Simulation summary

We ran r2SCAN meta-GGA on the Ga_{C} defect in cubic C in Fd-3m, No. 227 (net charge -1 e) and found that its onsite force constant Φ_ii of the gallium atom along any direction is 45.2 eV/Å².
When the Ga_{Al} defect in sapphire (Al2O3) (q = -2, Ga displaced from the lattice site after relaxation) is calculated with r2SCAN meta-GGA, the on-site force constant of Ga along the softest direction is 5.1 eV/Å², the on-site IFC of Ga (intermediate axis) is 12.1 eV/Å² and the largest eigenvalue of the on-site force-constant matrix of Ga is 12.1 eV/Å².
When the Ga_{Si} defect in 4H-SiC (polytype: 4H, site: Si (hexagonal), charge: -1 e) is calculated with r2SCAN meta-GGA, the on-site force constant of Ga along the softest direction is 18.5 eV/Å², the on-site IFC of Ga (intermediate axis) is 19.3 eV/Å² and the largest eigenvalue of the on-site force-constant matrix of Ga is 19.3 eV/Å².